Calculated properties

orthorhombic Ga₄LuNi₂Sc (Amm2, #38) | r²SCAN | average distance from Lu to its 13 nearest neighbors: 2.993 Å